Simulation summary

1. Ge₃O₈Si (Immm, No. 71), temperature: 300: Boltzmann equation in r²SCAN Tr(κL)/3 at 300 K from DFT (r2SCAN) and the Boltzmann transport equation 36.29 W/(m·K), κ_lat along the lowest-conductivity axis (T = 300 K, r²SCAN) 31.8 W/(m·K), r2SCAN Boltzmann-transport lattice thermal conductivity anisotropy (highest/lowest direction) at 300 K 1.38, average relative linewidth ⟨Γ/ω⟩ at 300 K from the r2SCAN phonon Boltzmann equation 0.83 %, relative coherence contribution to the lattice thermal conductivity at 300 K (BTE, r2SCAN) 1.40 %
2. Be₂(BO₃)(OH)·H₂O (P1, No. 1): r2SCAN meta-GGA cell volume per atom 8.2 Å³ per atom
3. NiBe2 (Fd-3m), spin-orbit: if heavy: linear response in r²SCAN r2SCAN electron-phonon coupling constant λ including any spin-orbit correction 0.41
4. Cd₄SSe₃ (Pmn2₁, No. 31): HSE06 hybrid DFT computed band gap 1.68 eV
5. O₉Ti₃Y₂ (P2₁2₁2₁, No. 19): r2SCAN meta-GGA computed band gap 3.10 eV
6. Br₅ClSb₂ (P1, No. 1): r²SCAN+rVV10 ρ_calc 3.93 g cm⁻³, signed distance to the hull of all other phases (positive above) 46 meV per atom, cohesion energy 2.46 eV per atom
7. Ni₉Sr (P-3, No. 147): r2SCAN meta-GGA (remark: the magnetic order is undecided) magnetic moment per atom 0.00 μB per atom
8. Cl₂CsGaS (Immm, No. 71): HSE06 hybrid DFT computed band gap 4.66 eV
9. BaGaN (P4/nmm): r2SCAN meta-GGA smallest eigenvalue of the plasma frequency tensor 1.48 eV, principal plasma energy ratio ħω_p,mid/ħω_p,max 1, total solar absorptance of a smooth, flat surface 65 %, visible light transmittance of a film 10 nm thick 61 %, plasmonic figure of merit −ε′/ε″ at 633 nm 0.00, optical reflectivity at a wavelength of 633 nm 24 %
10. ScSiSr (P4/nmm, No. 129): DFT (PBEsol) shear modulus μ 22 GPa, elastic modulus 57 GPa
11. Mg3N2 (P-3m1): r2SCAN meta-GGA shear modulus μ 49 GPa, elastic modulus 130 GPa
12. C₂Na₃Pd (R-3m, No. 166): vdW-DF-cx cell volume per atom 19.4 Å³ per atom
13. GePbSe₃Sn (P3m1, No. 156): r²SCAN+rVV10 E_form -0.41 eV per atom
14. BCNiSm (P4/nmm, No. 129): phonons alone in r²SCAN, at 300 K mean free path of conduction electrons at 300 K with the r2SCAN meta-GGA 15.5 nm
15. GeIr₂TeZr₂ (101) (P-4m2, No. 115): DFT (PBEsol) (remark: may be polar) surface energy γ 1.61 J m-2
16. GaRbSb₄ (Pnma, No. 62), temperature: 300: r²SCAN+rVV10 lattice thermal conductivity along the c axis at 300 K (BTE, r2SCAN) 0.76 W/(m·K)